First-principles data

Al2 As4 In1 Sc1 (No. 139) by SevenNet-0 (machine-learned potential) -> average volume per atom 20.7 Å³ per atom